Formula; Space group; System; Theory; Remark; Result; experiment
Hg3Se2Te; #157; -; PBEsol; -; ΔHf -0.17 eV/atom; -
O2Si; #1; +1% [100] uniaxial strain; PBEsol; doubtful: it relaxed to a cell whose proportions differ from the given one's by over 8%; me* 0.59 m_e; O2Si (amorphous): electron mass = 0.5 m_e (film, tunnelling effective mass, thermally grown thin oxide, Fowler-Nordheim tunnelling)
MoN2Ta3; #156; -; PBEsol+DMFT; -; "max. long-lived d moment (PM state) 0.143 μ_B; largest instantaneous d-shell magnetic moment 1.777 μ_B; quasiparticle mass renormalization 1.063"; -
Ni4AgSe8; F-43m; +2.4% uniaxial strain along [111], other dimensions held; PBEsol; -; "mean density of states in a window of roughly ±0.4 eV centred on EF 0.597 states/eV per atom; total energy per atom referenced to zero strain 3.169 meV per atom; uniaxial tensile stress (negative in compression) 2.070 GPa"; -
Ag2Lu; #191; -; PET-MAD-S 1.6 (machine-learned potential); -; ΔHf -0.20 eV/atom; -
CuGaMg2Te4; #121; -; MACE-MPA-0 (machine-learned potential); -; average volume per atom 31.5 Å3/atom; -
HgS2Te3Zn4; #8; -2.25% equibiaxial strain in (001), other strain components zero; PBEsol; -; "hole effective mass (harmonic mean over directions) 0.170 m_e; total energy per atom referenced to zero strain 11.37 meV per atom; average of the two in-plane principal stresses (tension taken as positive) -3.217 GPa"; -
MoFeIr2; P4/mmm; -1.2% uniaxial strain along [001]; MACE-MPA-0 (machine-learned potential); -; average volume per atom 13.8 Å3/atom; -
pyrochlore Lu2Zr2O7; Fd-3m; -; r²SCAN; -; computed min. direct gap 2.905 eV; -
Cs2HfNa2Se4; #21; -; HSE06; -; "density 3.876 g/cm3; mean NN distance 2.882 angstrom; lattice parameter along the a axis 6.899 angstrom; lattice parameter b 14.58 angstrom; lattice constant c 6.866 angstrom; mean Se-site bond distance (CN = 3) 2.757 angstrom"; -
CaN2Si; #129; -; PBEsol; doubtful; "⟨ε∞⟩ 6.030; long-wavelength index of refraction (isotropic average) 2.455"; -
BiFS; #186; -; optB88-vdW; -; average volume per atom 22.3 Å3/atom; -